compound	space group	system	method	remark	result
oxygen interstitial defect in a-In-Zn-O, In/Zn = 1/2	-	at a site where it rests at charge 0 as a peroxide ion, with O bonded to Zn at 1.97 Å, In at 2.09 Å, and O bonded to Zn at 2.06 Å, Zn at 2.12 Å, Zn at 2.18 Å, Fermi level at the conduction band minimum, against ½O2	HISS	a learned potential made the glass; not checked against measurements, and a related check on crystals missed; a single hole may be bound too weakly; one site in one model; a lower form of another sort isn't counted	formation energy in charge state -1 0.14 eV
isolated slab with 3 metal-atom layers built from bulk ferroelectric Pca21 HfO$_2$ in the (101) orientation	-	bulk P ∥ c, clean slab, +/− faces set by P as cut	LDA on r2SCAN+rVV10 geometries	not checked against measurements	relative energy of the parent bulk polymorph, referenced to bulk monoclinic P21/c 48.6 meV per cation
gaseous GaF3(NCMe)	-	name: (acetonitrile)trifluorogallium	r2SCAN-D4//ωB97X-D3(BJ)	not checked against measurements	vertical IE 11.87 eV; first adiabatic ionization energy 11.36 eV; EA (adiabatic) 1.29 eV; anion vertical detachment energy 2.99 eV
hexagonal intermetallic HfBe$_2$	#191	r²SCAN geometry	r2SCAN + spin-orbit coupling	the lattice has imaginary phonons at 295 K in one or more functionals	average Fermi velocity 5.60 ×10⁵ m/s
Kr + Ta system (two neutral atoms in free space)	-	lowest state identified, spin-unrestricted SCF	scalar-relativistic r2SCAN	-	net number of unpaired electrons at 0.8 Å 1; net number of unpaired electrons at 0.9 Å 1; net number of unpaired electrons at 1 Å 1; net number of unpaired electrons at 1.1 Å 1; net number of unpaired electrons at 1.2 Å 1; net number of unpaired electrons at 1.3 Å 1
interstitial N at the coincidence interface of Al-terminated θ-CuAl2(001) with O-terminated α-quartz SiO2(0001)	-	one solute atom per 1.08 nm², with SiO$_2$ strained 3.5% and -0.4% to fit a 3:5 surface-cell match at 15° rotation	r²SCAN	this method missed its lab check; an idealized interface, with no sites tried inside the SiO2; the partner has distorted; the conductor would break within itself first; the fracture surfaces are metastable; the bare oxygen-rich face may have a lower form	Rice-Wang ΔW$_{sep}$ per solute, solute retained on the cleaved CuAl$_2$ surface (< 0 embrittling) 0.40 eV; solute-induced change in the work of separation per unit area, with the solute left on the CuAl$_2$ fracture surface 0.06 J/m^2
amorphous gallium-zinc oxide (1:5 Ga:Zn)	-	O atom (bonded to 1 Ga and 3 Zn; 2.84 Å from the defect) at an O vacancy holding two H (charge 0; as two H on metals; the missing O was bonded to 2 Ga and 1 Zn; nearest metals Ga at 1.7 Å, Zn at 1.9 Å, Ga at 2.9 Å, Zn at 3.4 Å and Zn at 3.6 Å)	LAK on r2SCAN geometries	such values missed their lab check; a learned potential made the glass; includes a lasting rearrangement of the glass	¹⁷O NMR quadrupolar coupling parameter C_Q 2.55 MHz
gas-phase reaction WF6 + cyclo[OSiH2OSiH2OSiH2OSiH2] → W(OSiH2OSiH2OSiH2OSiH2F)F5	-	second reactant: a molecular model of a siloxane ring of four Si; surface modeled: silica	ωB97X-D3(BJ)	-	internuclear separation of the reacting W–F bond in the first reactant 1.84 angstrom; MBO of the reacting W–F bond in reactant 1 1.09; Hirshfeld charge of W in the first reactant 0.99 e; R_Si–O (reacting bond in reactant 2) 1.63 angstrom; MBO of the reacting Si–O bond in reactant 2 1.12; Hirshfeld charge of the reacting Si atom in the second reactant 0.5 e
gas-phase ion-pair formation e⁻ + Ir(Me-amd)(cod) → Ir(Me-amd)⁻ (rearranged) + cod⁺ + e⁻	-	Me-amd: N,N'-dimethylacetamidinato, cod: 1,5-cyclooctadiene	PBE0-D3(BJ)//ωB97X-D3(BJ)	not checked against measurements; includes a large, rough spin-orbit shift	0 K thermochemical threshold energy 12.66 eV
tetragonal ZrO$_2$	-	Li interstitial	DD-RSH-CAM	a lower state may be missing; this method missed its lab check	donor level (1+/0) above E$_v$ 6.28 eV; donor level (1+/0) below E$_c$ 0.38 eV
bare Mo(110)	-	bis(ethylbenzene)molybdenum adsorbed on a full inhibitor layer of trimethoxy(propyl)silane (bound by Si(nPr)(OMe)3 → SiC5H13O2* + CH2O* + ½ H2; 2.0 per nm²), less one molecule per cell,, 1.54 nm² cell	rev-vdW-DF2//r2SCAN+rVV10	not checked against measurements	molecular adsorption energy (negative if bound) -1.08 eV
amorphous Si3N4 with 4.3 NH2 and 4.3 NH per nm²	-	Ru atom (in C9H10O2Ru; bonded to 8 C) of reacted RuCpEt(CO)2 (inserted into a surface Si-N bond), coverage 0.86 per nm²	PBEsol ΔSCF on r2SCAN+rVV10 geometries	its lab check passed, but had no case like this; one small patch, and a learned potential made the glass; the surface is metastable, as it has a lower form; its calibration, in a metal, may not carry over; other products may be lower; less sure for a transition metal in a compound	Ru 3d5/2 core-level binding energy (CLBE, from the surface's pre-adsorption vacuum level, aligned to one measured peak) 284.36 eV